First-principles data

Q: What does r2SCAN+rVV10 give for Hf6AgHg (Pm-3)?
A: The total magnetic moment per atom is 0.00 μB per atom.

Q: What does DFT (r2SCAN) give for Lu6ThZr20C26 (Fm-3m) (remark: the magnetic order is undecided)?
A: The total magnetic moment per atom is 0.00 μB per atom.

Task: estimate the DFT (r2SCAN) result for Ti2TaNbC4 (P2/c).
Answer: total magnetic moment per atom 0.00 μB per atom

Task: estimate the r2SCAN+U result for Na4MgNiTi2O8 (P4/mmm).
Answer: total magnetic moment per atom 0.00 μB per atom

Q: What does DFT (r2SCAN) give for La3Ir2Zn (Pnma)?
A: The total magnetic moment per atom is 0.00 μB per atom.

Task: estimate the DFT (r2SCAN) result for PbBiInSn6Te9 (P3).
Answer: total magnetic moment per atom 0.00 μB per atom

Q: What does r2SCAN+rVV10 give for CsIr4Al3Sn (P4/nmm)?
A: The total magnetic moment per atom is 0.00 μB per atom.

Task: estimate the r2SCAN+rVV10 result for Sc2HfN3 (P-3m1).
Answer: total magnetic moment per atom 0.00 μB per atom

Q: What does r2SCAN+rVV10 give for Hg9Te (R3m)?
A: The total magnetic moment per atom is 0.00 μB per atom.

Q: What does DFT (r2SCAN) give for Ta7Nb2InS2 (P4/mmm)?
A: The total magnetic moment per atom is 0.00 μB per atom.

Task: estimate the DFT (r2SCAN) result for Sr2PdO3 (Immm).
Answer: total magnetic moment per atom 0.00 μB per atom

Q: What does DFT (r2SCAN) give for SrSi6N8 (Imm2)?
A: The total magnetic moment per atom is 0.00 μB per atom.

Task: estimate the r2SCAN+rVV10 result for Mg3In4Se9 (C2).
Answer: total magnetic moment per atom 0.00 μB per atom

Q: What does DFT (r2SCAN) give for Sr2Bi2O7 (Fd-3m) (remark: the magnetic order is undecided)?
A: The total magnetic moment per atom is 0.03 μB per atom.

Q: What does DFT (r2SCAN) give for Hf2Po (C2/m)?
A: The total magnetic moment per atom is 0.00 μB per atom.

Q: What does DFT (r2SCAN) give for Zn2Sn5P8 (P-42m)?
A: The total magnetic moment per atom is 0.00 μB per atom.

Q: What does r2SCAN+rVV10 give for Li2BeC6H3 (P-3c1)?
A: The total magnetic moment per atom is 0.00 μB per atom.

Task: estimate the DFT (r2SCAN) result for bcc hafnium.
Answer: total magnetic moment per atom 0.00 μB per atom

Task: estimate the r2SCAN+rVV10 result for ScZrGe2 (P2/c).
Answer: total magnetic moment per atom 0.00 μB per atom

Task: estimate the r2SCAN+rVV10 result for TaNbO5 (Cm).
Answer: total magnetic moment per atom 0.00 μB per atom

Task: estimate the r2SCAN+U+rVV10 result for copper(II) chromate (Pnma).
Answer: total magnetic moment per atom 0.00 μB per atom

Q: What does hybrid DFT (HSE06) give for BaSrLaAlO5 (Pbcm)?
A: The total magnetic moment per atom is 0.00 μB per atom.

Task: estimate the DFT (r2SCAN) result for CaNi5 (F-43m).
Answer: total magnetic moment per atom 0.52 μB per atom

Task: estimate the hybrid DFT (HSE06) result for copper aluminum oxide (Pna21).
Answer: total magnetic moment per atom 0.00 μB per atom

Task: estimate the DFT (r2SCAN) result for Si2SeS3 (P21/c).
Answer: total magnetic moment per atom 0.00 μB per atom

Task: estimate the DFT (r2SCAN) result for titanium diphosphide (Pnma).
Answer: total magnetic moment per atom 0.00 μB per atom

Task: estimate the DFT (r2SCAN) result for NaSc2Nb4Co (P4/nmm).
Answer: total magnetic moment per atom 0.00 μB per atom

Task: estimate the DFT (r2SCAN) result for Ba2ZrNbO6 (R3).
Answer: total magnetic moment per atom 0.00 μB per atom

Q: What does r2SCAN+rVV10 give for KInSe2 (I4/mcm)?
A: The total magnetic moment per atom is 0.00 μB per atom.

Q: What does r2SCAN+rVV10 give for Li4Sr3Mg2Sb2S4 (P-3m1)?
A: The total magnetic moment per atom is 0.00 μB per atom.

Task: estimate the r2SCAN+rVV10 result for BiPS4 (Ibca).
Answer: total magnetic moment per atom 0.00 μB per atom

Q: What does DFT (r2SCAN) give for NaSr2(SO4)2(OH) (P3121)?
A: The total magnetic moment per atom is 0.00 μB per atom.